Calculated properties

CaCo2NiB2 [Cmmm] by r2SCAN => volume per atom 11 Å³/atom
SrPbO2 [R-3m] by HSE06 => volume per atom 17 Å³/atom
tetragonal lanthanum oxyfluoride [P4/nmm] by DD-r2SCANH with spin-orbit coupling => theoretical energy gap 7.8 eV
K3Al2H9 [P-3m1] by r2SCAN => volume per atom 13 Å³/atom
LaTa2O6 [Fm-3m] by r2SCAN => volumetric mass density 7.95 g cm⁻³, atomization energy per atom 7.34 eV per atom, electronic density of states at the Fermi level N(EF) 0.21 per eV per atom
cesium lithium tungstate (CsLiWO4) [F-43m] by HSE06 => net magnetic moment μ 0.0 Bohr magnetons per atom
Fe2NiBe4Si2 [I4/mmm] by r2SCAN => net magnetic moment μ 0.0 Bohr magnetons per atom
PbBi2Se4 [R-3m] by HSE06+D3 => formation energy -0.5 eV per atom
LiCa10La [P4/mmm] by r2SCAN => net magnetic moment μ 0.1 Bohr magnetons per atom
PbFe2O4 [P1] by r2SCAN+U => formation energy -1.5 eV per atom
KLi4Br5 [P21], compare: mixture by PBEsol against the same mixture => energy above the competing phase assemblage at the GGA-PBEsol level 32 meV atom⁻¹
RbLu2ScO5 [P3m1] by r2SCAN+rVV10 => formation energy -3.5 eV per atom
BeP2O5F2 [I213] by r2SCAN => formation energy -2.6 eV per atom
lead iodide (PbI2) [P42/nmc] by PBE => volumetric mass density 5.86 g cm⁻³, E_hull (compound itself excluded from the hull) 113 meV atom⁻¹, atomization energy per atom 2.42 eV per atom [experiment: PbI2 (P-3m1): cohesive energy 1.97 eV per atom; PbI2 (hexagonal, layered, P-3m1): density 6.2 g/cm³]
cesium tellurite (Cs2TeO3) [P321] by HSE06 => theoretical energy gap 4.7 eV
KTi2OTe2 [P4/mmm], double counting: fixed, kelvin: 600 by PBEsol+DMFT at 600 K with a fixed double counting => magnetic-ion contribution to the states at the poorer edge of the DMFT gap (0 if there is no gap or a wide band sets it) 0.0 %